DFT results

compound; symmetry; theory; result
trigonal NiGeAsO₆; P3̄1c; r2SCAN+U; formation energy per atom -1.38 eV/atom
monoclinic Sb₂CNH₃F₁₄; P2₁/m; r2SCAN+rVV10; "E_hull 18 meV per atom; atomization energy per atom 3.83 eV/atom; density ρ 3.49 g/cc; formation energy with SOC -2.042 eV/atom"
monoclinic Na₃InP₂; P2₁/c; DFT-r2SCAN; "In 5s electron count per atom (filled states) 1.0; In 5s-band center vs. VBM (occupied states) -5.98 eV; In 5p electron count per atom (filled states) 1.9; P 3p electron count per atom (filled states) 4.3; P 3p-band center vs. VBM (occupied states) -1.55 eV"
tetragonal ScRh₈; I4/mmm; DFT-r2SCAN; "shortest Rh–Rh distance 2.66 Å; shortest Sc–Rh bond length 2.73 Å"
tetragonal Zr₂ZnGa; P4/mmm; DFT-r2SCAN; "Zr-4d N(EF) per eV per Zr atom 1.21; Zn-3d N(EF) per eV per Zn atom 0.012; Ga-4s N(EF) per eV per Ga atom 0.017; Ga-4p N(EF) per eV per Ga atom 0.27"
trigonal V₆CrAl₂; P3̄m1; DFT-r2SCAN; largest on-site spin moment (sphere-integrated) 1.36 Bohr magnetons
scheelite-type KTcO₄; -; DFT-r2SCAN; "average K Bader charge 0.90 e; average Tc Bader charge 2.62 e; average O Bader charge -0.88 e"
monoclinic La₆RuAu₂O; P2₁/c; DFT-r2SCAN; "La-5d N(EF) per eV per La atom 0.91; La-4f N(EF) per eV per La atom 0.096; Ru-4d N(EF) per eV per Ru atom 0.25; Au-5d N(EF) per eV per Au atom 0.059; O-2p N(EF) per eV per O atom 0.050"
rhombohedral YMn₄S₈; R3̄m; DFT-r2SCAN; "Drude plasma energy ħΩ_p 1.96 eV; rms electron group velocity at EF 2.53 ×10⁵ m/s; ρ0λ product 34.7 ×10⁻¹⁶ Ω m²; minimum plasma energy ħω_p 1.49 eV; max. plasma freq. 2.16 eV; resistivity–mean free path product along the best axis 29.8 ×10⁻¹⁶ Ω m²"
trigonal Sr₃Cr₂NbO₉; P3̄m1; r2SCAN+U; "average Sr Bader charge 1.63 e; average Cr Bader charge 2.00 e; average Nb Bader charge 2.81 e; average O Bader charge -1.30 e"
orthorhombic Ca₂Ag₄In₃; Cmce; DFT-r2SCAN; "average QTAIM atomic volume of Ca 15.4 Å3; average QTAIM atomic volume of Ag 24.9 Å3; average QTAIM atomic volume of In 25.4 Å3"
Sr2InAl3; Cm; DFT-r2SCAN; density of electronic states at εF 0.20 per eV per atom
monoclinic Li₃AgNp₂S₆; C2/m; DFT-r2SCAN; formation energy per atom -1.51 eV/atom
tetragonal Zr₂VAl; P4/mmm; DFT-r2SCAN; "ρλ along the worst axis 28.0 ×10⁻¹⁶ Ω m²; spin polarization of the current -47 %"
monoclinic Sc₂MnSn₂; C2/m; DFT-r2SCAN; "Sn 5p electron count per atom (filled states) 3.3; EF-referenced center of mass of the occupied Sn 5p partial DOS -2.99 eV"
orthorhombic Mn₃Sb₂O₄I₄; Cmce; r2SCAN+U+rVV10; "Mn 3d electron count per atom (filled states) 5.2; Mn 3d-band center vs. VBM (occupied states) -3.40 eV; Sb 5s electron count per atom (filled states) 1.6; Sb 5s-band center vs. VBM (occupied states) -7.06 eV; Sb 5p electron count per atom (filled states) 1.6; Sb 5p-band center vs. VBM (occupied states) -4.18 eV"
Sc4FeIr3; I4/mmm; DFT-r2SCAN; bulk modulus K 154 GPa
GaCrV2O6; R3; r2SCAN+U; effective mass of electrons 3.90 m_0
BaCu(CO3)F2; Pbcm; r2SCAN shifted to the HSE06 gap; "n(0) 1.66; optical dielectric constant 2.77; refractive index n (λ = 589 nm) 1.68; Δn (long-wavelength limit) 0.144; Δn at 589 nm 0.163; Vd 45"
tetragonal Ni₆SnTeSe; I4mm; DFT-HSE06; magnitude of the largest Ni magnetic moment within atomic spheres 0.83 Bohr magnetons
monoclinic RbKGeSeS₂; C2/m; r2SCAN+rVV10; formation energy per atom -1.09 eV/atom
Ce6Si4S17; P-1; DFT-r2SCAN; "shortest Si–S bond length 2.09 Å; shortest Ce–S bond length 2.79 Å"
La4PtAg2In; R-3m; DFT-r2SCAN; "width of the hyperbolic region 0.00 eV; interband ε2 averaged over 800–2500 nm 34"
rhombohedral Zr₂Fe₃Co; R3̄m; DFT-r2SCAN; "Drude plasma energy ħΩ_p 3.74 eV; rms electron group velocity at EF 3.39 ×10⁵ m/s; ρ0λ product 12.4 ×10⁻¹⁶ Ω m²; minimum plasma energy ħω_p 3.68 eV; max. plasma freq. 3.86 eV; resistivity–mean free path product along the best axis 11.7 ×10⁻¹⁶ Ω m²"